r2SCAN+rVV10 on rescaled PBEsol geometries gives the [-12-10] step (for a miscut toward (0001)) on the (10-11) surface of ruthenium in P63/mmc ((30-34) vicinal slab, no reconstruction, step height 1 layer, terrace width 15.6 Å, short first interlayer spacing on the terrace, second-lowest-energy step-edge termination (PBEsol), minimum coordination number 7 at Ru) (remark: this method missed its lab check; run without spin, though a magnetic state lies lower; depends on the convention for the terraces' area, here their perpendicular projection) a step formation energy E_step per unit cell along the step of 471 meV and a ledge energy per unit length of 174.3 meV/Å.